First-principles data

| compound | space group | functional | conduction-band effective mass [m₀] |
|---|---|---|---|
| TlFe2Br6Cl2 | P-3 | r2SCAN+U+rVV10 | 0.63 |